Simulation summary

Ir3PtGa4 (P4/mmm); PBEsol; bulk modulus B 228 GPa
Sn5Mg (R32); optPBE-vdW; computed band gap 0.00 eV
NiTiC (P-62m); r2SCAN (remark: doubtful); phonon-induced electrical resistivity parallel to the basal plane at 300 K 113.3 μΩ-cm; c-axis electron-phonon resistivity at 300 K 49.12 μΩ-cm; λe-ph 0.203; electronic mean free path at T = 300 K 7.558 nm
LiIrIn2 (Fm-3m); PBEsol; bulk modulus B 119 GPa